Simulation summary

According to HISS, Sn substituting for Ni in ilmenite NiTiO3 (space group R-3) (25% Sn) (remark: not the ground state) has a theoretical largest energy gap near the Fermi level of 2.877 eV, a theoretical gap between the highest occupied and lowest unoccupied levels of 2.877 eV, a M<sub>tot</sub> per cell of 6 μB and a largest single-site spin moment (m<sub>max</sub>) of 1.781 μB. According to LAK, GaSiO<sub>3</sub> (space group P-31m, #162) has a theoretical lowest direct band-gap energy E<sub>dir</sub> of 4.796 eV. At the r2SCAN level, CrAs<sub>2</sub> (space group Pnn2, #34) shows a theoretical gap between the highest occupied and lowest unoccupied levels of 0.025 eV. At the MACE-MPA-0 (machine-learned potential) level, FeMn<sub>3</sub>B<sub>2</sub>C<sub>2</sub> (space group Pm, #6) (remark: doubtful: it relaxed to a cell whose proportions differ from the given one's by over 8%) shows a formation enthalpy of -0.12 eV atom⁻¹. According to r2SCAN-L, In<sub>Si</sub> in Ni<sub>2</sub>La<sub>2</sub>GeSi (space group P4mm, #99) (1 in every 4 substituted) has a N(E) within ~0.4 eV of E<sub>F</sub> of 0.827 states/eV per atom. At the r2SCAN level, a (001) slab of AuLaS<sub>2</sub> (space group Pmma, #51) (11.5 Å thick film) shows an E<sub>vac</sub> − E<sub>VBM</sub> of 4.58 eV. According to r2SCAN, ZrSSe (space group Pnma, #62) has a formation enthalpy of -1.58 eV atom⁻¹. According to r2SCAN+D3(BJ), a sheet of MoSeTe has a theoretical largest energy gap near the Fermi level of 1.306 eV and a theoretical gap between the highest occupied and lowest unoccupied levels of 1.306 eV. At the optPBE-vdW level, neutral V<sub>Ac</sub> in AuAcAsH (space group P3m1, #156) (32-atom supercell) shows a theoretical gap between the highest occupied and lowest unoccupied levels of 0.000 eV. According to MACE-MPA-0 (machine-learned potential), a (001) slab of Ru<sub>6</sub>Nb<sub>5</sub>Ta (space group Immm, #71) (12.6 Å thick film) has a surface formation energy of 2.24 J m-2. According to HSE06, Ca6ZnGa (space group I4/mmm) has a theoretical E<sub>gap</sub> of 0.00 eV. At the r2SCAN level, the (110) surface of TiNb4Mo5 (space group P4/mmm) (6.8 Å film) shows an electron work function of 4.64 eV. According to r2SCAN, La<sub>Ba</sub> (4-fold site) in Mg<sub>3</sub>Ba<sub>4</sub> (space group I4/mmm, #139) (1 in every 20 substituted) has a N(E) within ~0.4 eV of E<sub>F</sub> of 0.990 states/eV per atom. According to LDA, TiNi2Te3 (space group P21/m) has a N(E) within ~0.4 eV of E<sub>F</sub> of 0.801 states/eV per atom. At the optB88-vdW level, Pd<sub>5</sub>ScGe<sub>2</sub> (space group Immm, #71) shows a N(E) within ~0.4 eV of E<sub>F</sub> of 0.463 states/eV per atom. According to r2SCAN, Sr2Y2O5 (space group C2/m) (remark: doubtful: two programs disagree under PBEsol) has a lattice constant a of 12.09 Å.